Simulation summary

Task: estimate the DFT-r2SCAN result for Ta2AgCsO6 (R3m).
Answer: calculated band gap Eg 2.93 eV

Experimentally, SnO2 (P42/mnm) has a band gap of 3.5 eV (approximate).
Task: estimate the DD-r2SCANH with spin-orbit coupling result for rutile SnO2 (P42/mnm).
Answer: calculated band gap Eg 3.97 eV

Q: What does DFT-r2SCAN give for SnNi2Lu2 (Immm)?
A: The calculated band gap Eg is 0.00 eV.

Q: What does r2SCAN+rVV10 give for Pt2Ba2I (P63/mmc)?
A: The calculated band gap Eg is 0.00 eV.